Simulation summary

At the PET-OMAD-S+D3(BJ) (machine-learned potential) level, LiAgAlGaS4 (I-4) shows a formation energy of -0.97 eV/atom.
According to r²SCAN, the Ga2Ge2O7(010) surface (P2_1/c) (4.9-Å-thick slab) has a calculated direct gap Eg,dir of 2.718 eV.
At the HSE12+SOC level, the Ba2MgF6(10-10) surface (P-3m1) (19.9-Å-thick slab) shows an EA of 0.46 eV.
At the HSE06 level, a (0001) film of Y4Ru2Ag (about 8 Å thick (on the ordered crystal's own axes), with La for the outermost Y) shows a calculated VBM–CBM gap of 0.00 eV.
At the r²SCAN level, Se substituting for Te (3-fold site) in Cr4VTe8 (P-3m1) (1 in 16) shows a density of states within about 0.4 eV of the Fermi energy of 0.433 states/eV per atom, a near-EF spin polarization of 63.10 %, a total magnetic moment per cell of 26.93 Bohr magnetons and a maximum local spin moment of 3.424 Bohr magnetons.
At the HISS level, a neutral vacancy on the palladium sublattice (next to 8 Pd, 2 W and 2 Zn) in WPd6Zn (P4/mmm) (32 atoms/cell) shows a density of states within about 0.4 eV of the Fermi energy of 0.265 states/eV per atom.
According to rev-vdW-DF2, Se5S3 (P1) has a K0 of 15 GPa.
At the r²SCAN+rVV10 level, a bismuth substitutional on indium in InSiTe3 (P-31m) (1 in every 6 substituted) shows a lattice constant a of 7.118 Å, a c-axis lattice parameter of 7.282 Å, an average bond length at the dopant site (6 nearest neighbors) of 3.128 Å and a per-atom volume change ΔV/V0 of 1.827 %.